oxygen interstitial defect in amorphous In-Ga-Zn oxide of metal composition In:Ga:Zn = 1:2:1, site hosting a peroxide anion at net defect charge 0, cation–O distances 1.89 Å (Ga) and 2.09 Å (Zn) for one atom, 2.03 Å (Zn) and 2.16 Å (In) for the other
functional: DD-PBE0
remark: a learned potential made the glass; not checked against measurements, and a related check on crystals missed; one site in one model
(-2/0) transition level below the conduction band: 1.57 eV
(-2/0) transition level above the valence band: 2.38 eV